{"formula": "V3Mo", "case": "slab model of the (100) surface, about 9 Å thick ({100} on the underlying cubic axes)", "xc": "DFT-HSE06", "calculated energy band gap [eV]": 0.00}
{"formula": "NiAu2", "case": "slab model of the (001) surface, about 13 Å thick", "xc": "DFT-PBEsol", "calculated energy band gap [eV]": 0.00}